First-principles data

We ran ωB97M-V//ωB97X-D3(BJ) on the gas-phase reaction HfCl4 + SiH(OSiH3)3 → Hf(Si(OSiH3)3)Cl3 + HCl (second reactant: a molecular model of a hydride; surface modeled: silica) (remark: not checked against measurements; the new group bends back onto the metal, which a surface may not allow) and found that its ΔG of reaction at 300 °C and 1 bar is 207.6 kJ/mol and its ΔG of reaction at 400 °C and 1 bar is 209.1 kJ/mol.